electron-impact fragmentation of TaI4 gas into the cation TaI3⁺ and the atomic anion I⁻ by ωB97M-V//ωB97X-D3(BJ) (remark: not checked against measurements) → thermochemical threshold energy at 0 K 7.20 eV
CHCHCCH2O adsorbed on Ru(10-15) by RPBE//rev-vdW-DF2 (remark: the same calculation in rev-vdW-DF2 missed its lab check) → formation energy (against CH4(g), H2O(g) and H2(g)) 5.03 eV
tetragonal (P4mm) PbTiO3(001) sandwiched between short-circuited Rh(001) electrodes, 17 cation planes thick, ending in PbO, fcc Rh strained to fit the film, abrupt single-domain model by TASK on r2SCAN+rVV10 geometries (remark: the same calculation in r2SCAN+rVV10 missed its lab check; includes any change in the interface's bonding) → change in the electron barrier on polarization switching (pointing away from the electrode minus toward it) 0.33 eV
single adatom of Mo on the W(110) substrate capped with one pseudomorphic Pt layer by transition-state theory on r2SCAN+rVV10 (remark: not checked against measurements; a lower route may have been missed; functionals disagree on its spin; the added element's arrangement is assumed; the prefactor is assumed, and may be tenfold off) → rate per path of exchange with a surface atom (25 °C) 0.00098 s⁻¹, rate per path of exchange with a surface atom (100 °C) 1.4 s⁻¹, rate per path of exchange with a surface atom (250 °C) 5600 s⁻¹, rate per path of exchange with a surface atom (400 °C) 550000 s⁻¹
free-standing (100) slab of antipolar orthorhombic (Pbca) ZrO2 with 6 cation layers, planes indexed in a 10.1 Å × 5.3 Å × 5.1 Å cell, no surface passivation, after in-plane cell relaxation, using pre-relaxation areas by r2SCAN+rVV10 (remark: not checked against measurements) → surface energy (mean of both faces) 2.10 J/m², energy relative to the bulk monoclinic (P21/c) phase 606.1 meV per cation, energy of the crystal that it was cut from relative to the bulk monoclinic (P21/c) phase 21.0 meV per cation, magnitude of the difference between its faces' vacuum levels 0.00 eV
bare Cu(111) versus amorphous HfO2 with 6.7 OH per nm², initial uptake of HfCl4 after the inhibitor trimethoxy(phenyl)silane (100 Pa; a layer with a one-molecule gap in each cell wherever it stays), precursor at 10 Pa by transition-state theory on r2SCAN+rVV10 (no better than guessing on published processes) (remark: this method missed its lab check on sticking probabilities; first steps on ideal surfaces, not a film's selectivity; one patch of a glass that a learned potential made; the limits are for a further step that takes 1 s or no time; this approach missed its lab check on selectivity; uptake on HfO2 is rough) → lower limit of log10 of the uptake rate on Cu(111) over that on HfO2 (150 °C) -3.0, lower limit of log10 of the uptake rate on Cu(111) over that on HfO2 (250 °C) -5.5, lower limit of log10 of the uptake rate on Cu(111) over that on HfO2 (350 °C) -7.2, upper limit of log10 of the uptake rate on Cu(111) over that on HfO2 (150 °C) 0.0, upper limit of log10 of the uptake rate on Cu(111) over that on HfO2 (250 °C) 0.0, upper limit of log10 of the uptake rate on Cu(111) over that on HfO2 (350 °C) 0.0
hydrogen-passivated Ge(100)-2×1 surface with one hydrogen atom on each dimer atom, etch step (*Ge)2(*GeH)GeF + HF(g) + NH3(g) → (*Ge)2GeF2 + *GeH2 + NH3(g) (HF breaking the Ge-Ge dimer bond, with NH3 as the proton's relay), 1.28 nm² slab model by rev-vdW-DF2//r2SCAN+rVV10 (remark: not checked against measurements) → co-adsorption energy of both molecules before reaction (negative if bound) -1.06 eV, reaction energy (from the separated reactants to the separated products) -0.54 eV, reaction energy (from the separated reactants to the adsorbed products, before desorption) -0.79 eV, desorption energy of the gaseous product 0.26 eV
Si dangling bond back-bonded to one Ge, one O and one Si near the interface of HfO2/SiO2 on Si0.75Ge0.25(001) pseudomorphically strained to Si, 0.6 Å into the Si0.75Ge0.25 from interface 1, the upper (001) face of Si0.75Ge0.25 against SiO2, total charge 0, reaction: Si-H + H′2 → Si-H′ + HH′ by HISS (remark: one path at one site in one model; an end point may not be fully relaxed; the same calculation in HSE06 missed its lab check) → reaction energy (final less initial state) -0.26 eV
an extra Cu atom in amorphous AlN, charge +1, Fermi level at mid-gap, mean over cells' lowest sites by HSE06 on r2SCAN geometries (remark: not checked against measurements; a learned potential made the glass) → solution energy (against a free Cu atom) -2.38 eV
rock salt AlN with Mg on 4.17% of the cation sites and Ta on 2.08% of the cation sites, stress-free, one quasi-random Al45Mg2TaN48 cell by DFT (PBEsol) (remark: not checked against measurements) → lattice constant a 4.069 Å
tetragonal TiAl3 (titanium trialuminide) in I4/mmm, No. 139, Cl_i migration, [001] direction, where diffusivity is lowest by r2SCAN+rVV10 + harmonic transition-state theory on rescaled r2SCAN geometries and vibrations (remark: not checked against measurements; most of the impurity would be trapped at vacancies, so a measured diffusivity would be lower) → log10 of the diffusivity in m²/s (100 °C) -13.3, log10 of the diffusivity in m²/s (400 °C) -10.0, log10 of the diffusivity in m²/s (800 °C) -8.5, activation energy of diffusion (Arrhenius slope at 400 °C) 0.55 eV, log10 of the diffusion prefactor D0 in m²/s (400 °C) -5.9
clean Mo(110) surface, intact adsorbed NH2, surface concentration Γ = 0.89 nm⁻² by r2SCAN on r2SCAN+rVV10 geometries → work function with the adsorbate 4.30 eV